compound  system  functional  remark  result
gaseous Si(OH)2(OMe)  name: dihydroxo(methoxo)silicon  CCSD(T)//ωB97X-D3(BJ)  not checked against measurements  first vertical ionization energy 7.98 eV; adiabatic IP 6.45 eV; electron affinity (vertical) 0.66 eV; adiabatic electron affinity (AEA) 1.39 eV; VDE of the anion 2.24 eV
gaseous NbO2  name: niobium dioxide  B2GP-PLYP-D3(BJ)//ωB97X-D3(BJ)  not checked against measurements  first vertical ionization energy 7.68 eV; electron affinity (vertical) 1.48 eV; adiabatic electron affinity (AEA) 1.57 eV; VDE of the anion 1.57 eV
gaseous NBr  name: nitrogen monobromide  CCSD(T)//ωB97X-D3(BJ)  not checked against measurements  first vertical ionization energy 10.51 eV; adiabatic IP 10.34 eV; electron affinity (vertical) 0.72 eV; EA (adiabatic, anion made up of loosely associated fragments) 1.32 eV; VDE of the anionic complex of weakly interacting fragments 3.22 eV
gaseous SiH(vinyl)  name: hydrido(vinyl)silicon  r2SCAN-D4//ωB97X-D3(BJ)  not checked against measurements  first vertical ionization energy 8.41 eV; adiabatic IP 7.97 eV; electron affinity (vertical) 1.17 eV; adiabatic electron affinity (AEA) 1.29 eV; VDE of the anion 1.30 eV
gaseous BBr2I  name: dibromoiodoborane  B2GP-PLYP-D3(BJ)//ωB97X-D3(BJ)  -  first vertical ionization energy 9.75 eV; adiabatic IP 9.62 eV
gaseous AlBr3(C2H4)  name: tribromo(ethylene)aluminium  ωB97M-V//ωB97X-D3(BJ)  not checked against measurements  first vertical ionization energy 10.31 eV; adiabatic IP 9.64 eV; electron affinity (vertical) 0.15 eV; adiabatic electron affinity (AEA) 1.94 eV; VDE of the anion 3.21 eV
gaseous ZnHPh  name: hydrido(phenyl)zinc  r2SCAN-D4//ωB97X-D3(BJ)  not checked against measurements  first vertical ionization energy 8.95 eV; adiabatic IP 8.54 eV
gaseous HfMe  name: methylhafnium  PBE0-D3(BJ)//ωB97X-D3(BJ)  not checked against measurements  first vertical ionization energy 6.39 eV; adiabatic IP 6.34 eV; electron affinity (vertical) 0.20 eV
gaseous PCl2(SMe)  name: dichloro(methanethiolato)phosphine  r2SCAN-D4//ωB97X-D3(BJ)  not checked against measurements  first vertical ionization energy 9.41 eV; adiabatic IP 8.67 eV; adiabatic electron affinity (AEA) 1.35 eV; VDE of the anion 2.89 eV
gaseous AlF3(NCMe)  name: (acetonitrile)trifluoroaluminium  CCSD(T)//ωB97X-D3(BJ)  not checked against measurements  first vertical ionization energy 13.62 eV; adiabatic IP 12.46 eV; adiabatic electron affinity (AEA) 0.90 eV; VDE of the anion 2.39 eV
gaseous ZrCp(NH2)2  name: diamido(cyclopentadienyl)zirconium  ωB97M-V//ωB97X-D3(BJ)  not checked against measurements  first vertical ionization energy 5.64 eV; adiabatic IP 5.60 eV
gaseous Ta(OEt)  name: ethoxotantalum  CCSD(T)//ωB97X-D3(BJ)  not checked against measurements; spin-contaminated  first vertical ionization energy 6.63 eV; electron affinity (vertical) 0.26 eV; adiabatic electron affinity (AEA) 0.32 eV